1. BiMnF6 (space group #14): r2SCAN+U+rVV10 calculated density 5.96 g/cm3, energy relative to the most stable decomposition products 32 meV per atom
2. Fe21Ti9O40 (space group P1): r2SCAN+U calculated density 4.80 g/cm3, energy relative to the most stable decomposition products 13 meV per atom
3. EuNi3N3 (space group P6/mmm): r2SCAN calculated density 7.29 g/cm3, energy relative to the most stable decomposition products 559 meV per atom, cohesion energy 4.15 eV per atom, N(E_F) 0.84 per eV per atom
4. FePd2Se2 (space group #72): PBEsol calculated density 9.24 g/cm3, energy relative to the most stable decomposition products -17 meV per atom, N(E_F) 0.30 per eV per atom
5. VCr2C2 (space group #63), spin polarisation off: r2SCAN calculated density 6.52 g/cm3, cohesion energy 5.49 eV per atom, N(E_F) 0.705 per eV per atom
6. PbSi6 (space group #166): r2SCAN calculated density 4.21 g/cm3, energy relative to the most stable decomposition products 162 meV per atom, cohesion energy 4.24 eV per atom, N(E_F) 0.19 per eV per atom
7. Li3O (space group #164): r2SCAN calculated density 1.31 g/cm3, energy relative to the most stable decomposition products 15 meV per atom, cohesion energy 3.36 eV per atom, N(E_F) 0.12 per eV per atom
8. Sc7Ni3P3S5 (space group Pmm2): r2SCAN calculated density 3.96 g/cm3, energy relative to the most stable decomposition products 30 meV per atom, cohesion energy 5.43 eV per atom, N(E_F) 0.38 per eV per atom
9. Li5AlS4 (space group #62): r2SCAN calculated density 1.77 g/cm3, energy relative to the most stable decomposition products 52 meV per atom, cohesion energy 3.78 eV per atom
10. Pd3Ge (space group #139): r2SCAN calculated density 11.04 g/cm3, cohesion energy 4.36 eV per atom, N(E_F) 0.349 per eV per atom
11. Fe9(OH)27·5H2O (space group #1): r2SCAN+U+rVV10 calculated density 2.78 g/cm3, energy relative to the most stable decomposition products 49 meV per atom
12. SnMo3SiN5 (space group #1): r2SCAN+rVV10 calculated density 6.45 g/cm3, energy relative to the most stable decomposition products 36 meV per atom, cohesion energy 5.76 eV per atom, N(E_F) 0.07 per eV per atom
13. Li12AgTi5Si6O29 (space group #8): r2SCAN calculated density 3.20 g/cm3, energy relative to the most stable decomposition products 37 meV per atom, cohesion energy 5.72 eV per atom
14. Sr6(O2)7 (space group C2/m): r2SCAN calculated density 3.93 g/cm3, energy relative to the most stable decomposition products 97 meV per atom, cohesion energy 4.32 eV per atom, N(E_F) 0.43 per eV per atom
15. AlTiN (space group #156): r2SCAN calculated density 3.98 g/cm3, energy relative to the most stable decomposition products 163 meV per atom, cohesion energy 5.60 eV per atom, N(E_F) 0.41 per eV per atom
16. Li4InO2 (space group #166), spin polarisation off: r2SCAN calculated density 3.72 g/cm3, cohesion energy 3.70 eV per atom, N(E_F) 0.074 per eV per atom
17. SrTi2H6 (space group #109): r2SCAN calculated density 3.66 g/cm3, energy relative to the most stable decomposition products 73 meV per atom, cohesion energy 3.31 eV per atom
18. CuMg2InSe4 (space group I-4): r2SCAN+rVV10 calculated density 4.48 g/cm3, cohesion energy 3.63 eV per atom
19. ThCr2Si2C (space group #123): r2SCAN calculated density 7.70 g/cm3, energy relative to the most stable decomposition products 26 meV per atom, cohesion energy 5.43 eV per atom, N(E_F) 0.58 per eV per atom
20. ErYO2(SeO4) (space group #11): r2SCAN+rVV10 calculated density 6.23 g/cm3, energy relative to the most stable decomposition products -3 meV per atom
21. Ca3WInAs5 (space group #6): r2SCAN calculated density 5.19 g/cm3, energy relative to the most stable decomposition products 122 meV per atom, cohesion energy 3.85 eV per atom, N(E_F) 0.12 per eV per atom
22. SrAl3Ge2 (space group #12): r2SCAN calculated density 3.91 g/cm3, energy relative to the most stable decomposition products 42 meV per atom, cohesion energy 3.75 eV per atom, N(E_F) 0.14 per eV per atom
23. Ni2In-type Co2Ge: r2SCAN calculated density 9.16 g/cm3, energy relative to the most stable decomposition products 138 meV per atom, cohesion energy 4.38 eV per atom, N(E_F) 0.62 per eV per atom; vs lab value: density 8.91 g/cm³ (hexagonal)
24. CuNi4O5 (space group I4/m): r2SCAN+U calculated density 6.81 g/cm3, energy relative to the most stable decomposition products 50 meV per atom
25. LiYFe2Te4 (space group P2/m): r2SCAN calculated density 5.84 g/cm3, cohesion energy 3.70 eV per atom
26. Y2CrCo3 (space group R-3m): PBEsol calculated density 7.64 g/cm3, energy relative to the most stable decomposition products 63 meV per atom, N(E_F) 0.77 per eV per atom
27. Bi (space group #148): r2SCAN+rVV10 calculated density 9.37 g/cm3, energy relative to the most stable decomposition products 71 meV per atom, cohesion energy 2.45 eV per atom, N(E_F) 0.04 per eV per atom; vs lab value: Bi (R-3m): cohesive energy 209.6 kJ/mol (sublimation enthalpy to atoms); Bi (rhombohedral, R-3m): density 9.8 g/cm³ (298 K)
28. NaV6O15 (space group #8): r2SCAN calculated density 3.61 g/cm3, energy relative to the most stable decomposition products 3 meV per atom, cohesion energy 5.77 eV per atom, N(E_F) 0.10 per eV per atom
29. CdFeO3 (space group #62): r2SCAN calculated density 6.88 g/cm3, cohesion energy 4.20 eV per atom, N(E_F) 0.084 per eV per atom
30. Ba2CuCoN2 (space group #69): r2SCAN calculated density 5.78 g/cm3, energy relative to the most stable decomposition products 34 meV per atom, cohesion energy 4.20 eV per atom, N(E_F) 0.12 per eV per atom
31. TiMnAuP (space group #11): r2SCAN+rVV10 calculated density 9.70 g/cm3, energy relative to the most stable decomposition products 62 meV per atom, cohesion energy 4.73 eV per atom, N(E_F) 0.29 per eV per atom
32. BiSi2Se6 (space group C2): r2SCAN+rVV10 calculated density 4.75 g/cm3, energy relative to the most stable decomposition products 39 meV per atom, cohesion energy 3.57 eV per atom